Simulation summary

CsCl-type RuSi (Pm-3m, #221), dilute In solute; r²SCAN (remark: it replaces Si; with a chemical potential of -1.3 eV for the replaced atom); ΔH_sol (elemental solute reference): 0.55 eV